Calculations on the reaction Ir(Me-amd)(CO)2* → Ir(CO)2* + Me-amd* on Ir(111) precovered with 6.2 CH3 per nm² (1.61 nm² cell, Me-amd: N,N'-dimethylacetamidinate) with optB88-vdW//rev-vdW-DF2 (remark: the same calculation in rev-vdW-DF2 missed its lab check on clean surfaces' barriers; a lower path may have been missed; the saddle is mainly another motion than the bond's breaking) yield an activation barrier relative to the adsorbed reactant of 1.36 eV and an Ea,app (from the gas-phase reactant) of -0.44 eV.

With r²SCAN+rVV10//rev-vdW-DF2, we obtain for the reaction AlCl3* → AlCl2* + Cl* on Al/Sc-terminated Al3Sc(111) precovered with 3.0 (Cp) per nm² (periodic surface cell of 2.03 square nanometres) (remark: the same calculation in rev-vdW-DF2 missed its lab check on clean surfaces' barriers; the surface itself rearranges; the saddle has no imaginary mode on a rigid slab; may include a further rebuilding of the surface) an activation barrier relative to the adsorbed reactant of 0.38 eV.

With RPBE//rev-vdW-DF2, we obtain for the reaction C2H6* → 2 CH3* on Al-terminated D023-ZrAl3(110) an activation barrier relative to the adsorbed reactant of 2.79 eV and an Ea,app (from the gas-phase reactant) of 2.87 eV.

Calculations on the reaction AlH(dmap)* → AlH* + dmap* on Al/Cu-terminated θ-CuAl2(101) (dmap: 1-dimethylamino-2-propoxide) with rev-vdW-DF2 (remark: this method missed its lab check; the surface itself rearranges; DFT didn't follow the whole path) yield an activation barrier relative to the adsorbed reactant of 1.09 eV.

With r²SCAN+rVV10//rev-vdW-DF2, we obtain for the reaction Ru(Me-amd)2(CO)2* → Ru(Me-amd)2(CO)* + CO* on Ru(10-15) precovered with 5.9 NH per nm² (1.69 nm² cell, Me-amd: N,N'-dimethylacetamidinate) (remark: the same calculation in rev-vdW-DF2 missed its lab check on clean surfaces' barriers; the layer rearranges into a higher form than its reference, and a lower one may exist; the search may have missed a lower arrangement of the layer) an activation barrier relative to the adsorbed reactant of 0.37 eV and an ETS(covered) − ETS(clean), both relative to the gas phase of 2.66 eV.

With rev-vdW-DF2, we obtain for Al(N(CH3)2)3* → Al(N(CH3)2)2* + N(CH3)2* on the mixed Al/Ni-terminated (110) surface of NiAl with 6.1 Cl/nm² preadsorbed (periodic surface cell of 1.64 square nanometres) (remark: this method missed its lab check on clean surfaces' barriers; the layer rearranges into a higher form than its reference, and a lower one may exist; the search may have missed a lower arrangement of the layer) an activation barrier relative to the adsorbed reactant of 0.91 eV, an Ea,app (from the gas-phase reactant) of -1.49 eV and an ETS(covered) − ETS(clean), both relative to the gas phase of 0.39 eV.

Calculations on the elementary step CH3CH(CH3)N* → CH3CH(CH2)N* + H* at the Co/Si-terminated (110) surface of CoSi2 with rev-vdW-DF2 (remark: this method missed its lab check) yield an activation barrier relative to the adsorbed reactant of 1.16 eV.

With rev-vdW-DF2, we obtain for bond scission in SiFCH3* yielding SiCH3* + F* on Si-terminated HfSi(210) (axes chosen so that b < c < a) (remark: this method missed its lab check) an activation barrier relative to the adsorbed reactant of 0.14 eV.

Calculations on the elementary step BHCl2* + * → BHCl* + Cl* on Rh(100) with rev-vdW-DF2 (remark: this method missed its lab check; further bonds break past the saddle) yield an activation barrier relative to the adsorbed reactant of 0.00 eV and an Ea,app (from the gas-phase reactant) of -1.95 eV.

Calculations on Si3H8* → SiH3SiH2SiH2* + H* on Mo3Si(110), Si-terminated, 3.7 PF3 nm⁻² precoverage (periodic surface cell of 1.35 square nanometres) with rev-vdW-DF2 (remark: this method missed its lab check on clean surfaces' barriers; the layer rearranges into a higher form than its reference, and a lower one may exist) yield an activation barrier relative to the adsorbed reactant of 0.12 eV, an Ea of the reverse step, with the products adsorbed apart as the reference of 0.37 eV, an Ea,app (from the gas-phase reactant) of -1.29 eV and an ETS(covered) − ETS(clean), both relative to the gas phase of 0.70 eV.

Calculations on CH3CH(CH3)OH* → CH3CH(CH2)OH* + H* on Mo(110) precovered with 5.3 Br/nm² (periodic surface cell of 1.12 square nanometres) with r²SCAN+rVV10//rev-vdW-DF2 (remark: the same calculation in rev-vdW-DF2 missed its lab check on clean surfaces' barriers; the layer rearranges into a higher form than its reference, and a lower one may exist) yield an activation barrier relative to the adsorbed reactant of 0.93 eV.

Calculations on the elementary step Al(CH3)F2* → Al(CH3)F* + F* at the Al/Ru-terminated (110) surface of RuAl with rev-vdW-DF2 (remark: this method missed its lab check; the top lies below the separated reactants or products) yield an activation barrier relative to the adsorbed reactant of 0.50 eV and an Ea,app (from the gas-phase reactant) of -1.19 eV.

Calculations on the surface reaction Si2H6_ad → SiH3SiH2_ad + H_ad on Si-terminated WSi2(112) (tetragonal phase) in the presence of 12.9 coadsorbed O per nm² (periodic surface cell of 1.24 square nanometres) with rev-vdW-DF2 (remark: this method missed its lab check on clean surfaces' barriers; the surface itself rearranges; may include a further rebuilding of the surface) yield an activation barrier relative to the adsorbed reactant of 1.32 eV, an Ea of the reverse step, with the products adsorbed apart as the reference of 1.51 eV and an Ea,app (from the gas-phase reactant) of 0.71 eV.

Calculations on loss of one H atom from adsorbed CH3CC to the surface, forming CH2CC* and H*, on Al-terminated Ni2Al3(10-11) with rev-vdW-DF2 (remark: this method missed its lab check) yield an activation barrier relative to the adsorbed reactant of 1.13 eV.

With r²SCAN+rVV10//rev-vdW-DF2, we obtain for Ni(PF3)3* → Ni(PF3)2* + PF3* on the Ni/Si-terminated NiSi(010) surface (b < a < c) (remark: the same calculation in rev-vdW-DF2 missed its lab check; the surface itself rearranges) an activation barrier relative to the adsorbed reactant of 0.09 eV.

Calculations on the reaction Ti(N(CH3)2)3(Cp)* → Ti(N(CH3)2)3* + (Cp)* on Si-terminated C54-TiSi2(111) precovered with 2.8 (Cp) per nm² (periodic surface cell of 1.82 square nanometres) with r²SCAN+rVV10//rev-vdW-DF2 (remark: the same calculation in rev-vdW-DF2 missed its lab check on clean surfaces' barriers) yield an activation barrier relative to the adsorbed reactant of 2.82 eV and an Ea,app (from the gas-phase reactant) of 2.06 eV.